First-principles data

The C_{O}–C_{O} center in m-hafnia (charge -2, on the O site with 4 Hf at 2.14 to 2.25 Å and the O site with 3 Hf at 2.04 to 2.14 Å, atom: Hf with 5 O at 2.03 to 2.48 Å and 2 C at 2.11 to 2.17 Å, 2.1 Å from the defect) was studied in PBEsol ΔSCF on r²SCAN geometries (remark: such values missed their lab check, which had only other elements; the frozen core may make Hf's shifts 10 to 20% too large), where its change in hafnium 4f binding energy from its perfect-crystal value equals -1.90 eV.

Within PBEsol ΔSCF on HSE06 geometries, a Hf atom (bonded to 7 O at 2.04 to 2.21 Å; 3.4 Å from the defect's centre; 4.1 Å into the monoclinic HfO2 from the interface) at interstitial H (charge +1; 4.8 Å into the monoclinic HfO2 from the interface) in a stack of monoclinic HfO2(001) on amorphous SiO2 (remark: atoms' shifts narrowly missed their lab check; one small model of the interface; the frozen core made Hf's shifts 21% too large in test molecules) is found to have a Hf 4f chemical shift relative to the same atom in the absence of the defect of 0.19 eV, an initial-state contribution to the Hf 4f core-level shift relative to the same atom without the defect of 0.20 eV and a contribution of final-state screening to the hafnium 4f XPS shift compared with the same atom without the defect of -0.01 eV.